Compound; Space group; Case; Functional; Result
Mn4SnC2As; P-6m2, hexagonal; same cell size and shape as Mn4GeC2As; HSEsol; "density of states N(E) averaged over approximately EF ± 0.2 eV 0.326 states/eV per atom; degree of spin polarisation around EF 24.63 %; highest spin moment of any atom 3.229 μB"
Ba2HfMoO6; Fm-3m; -; HSE06; calculated bandgap 0.00 eV
Fe2Zn3Ge; P63/mmc; -; PBEsol; "theoretical density 7.928 g/cm³; ⟨dNN⟩ 2.503 Å; a-axis length 4.793 Å; cell length c 8.010 Å; average nearest-neighbor distance at the 12-coordinate Zn site 2.624 Å"
BaLuCuS3; Cmcm, orthorhombic; -; WC; "absorption edge at α = 10 μm⁻¹ 2.925 eV; power reflection coefficient at 589 nm 25.83 %; optical constant n at 589 nm 3.062; optical extinction coefficient at a wavelength of 589 nm 0.106; optical constant n at 193 nm 2.316; optical extinction coefficient at a wavelength of 193 nm 1.733"
Ta2Nb4As3N3; Cm; -; PET-OMAD-S (machine-learned potential); lowest optical phonon frequency at Γ (imaginary shown as negative) 108.1 cm⁻¹
In5AlP6; Pm, monoclinic; +0.75% biaxial strain parallel to (010); HSE06; "calculated smallest direct gap 1.630 eV; directionally averaged hole effective mass (harmonic mean) 0.227 m_0; strain energy 1.176 meV atom⁻¹; avg. in-plane stress (+ = tension) 1.061 GPa"
BaNi4O8; R-3m, rhombohedral; -; HSE06; highest spin moment of any atom 1.726 μB
Hf2TiO5; Cmc21; at 4 GPa; PBEsol+DMFT; "largest paramagnetic-state d-shell local moment at long times 1.867 μB; maximum instantaneous local moment of a d shell 2.027 μB"
Tl3GaAlSb5; Imm2, orthorhombic; +1.6% biaxial strain parallel to (010), zero out-of-plane strain; BLYP; density of states N(E) averaged over approximately EF ± 0.2 eV 0.080 states/eV per atom
Ag2SnS2Te; Cmc21, orthorhombic; uniaxial [100] strain of +1%; PBEsol; "strain energy 0.331 meV atom⁻¹; uniaxial stress σ (positive in tension) 0.418 GPa"
Ga2Al4N3P3; Cm; +2% biaxial strain in the (100) plane, other dimensions held; r2SCAN; "strain energy 11.04 meV atom⁻¹; avg. in-plane stress (+ = tension) 5.718 GPa"
Cd2Zn3Te2O3; P1; -; HSE06; formation energy per atom -0.88 eV/atom
Sn3Sc2Se6; P-31m; -; HSE06; calculated smallest direct gap 1.188 eV
CaAuBi; P63/mmc, hexagonal; -; rev-vdW-DF2; "G_Hill 11.13 GPa; VRH Young's modulus 30.94 GPa; second-order elastic constant C11 95.63 GPa; second-order elastic constant C12 86.56 GPa; second-order elastic constant C13 19.60 GPa; second-order elastic constant C33 46.82 GPa"
MgTaRu2; P4/mmm, tetragonal; -; PBEsol+SOC; Debye characteristic temperature from elastic data 389.0 K
Co2AlSi2; P-3m1, trigonal; -1% biaxial strain parallel to (0001); r2SCAN; "a-axis length 3.852 Å; cell length c 4.608 Å; theoretical density 5.636 g/cm³; ⟨dNN⟩ 2.270 Å; shortest center-to-vertex distance in the Al coordination polyhedron 2.348 Å; d_max from Al to its first coordination shell 2.348 Å"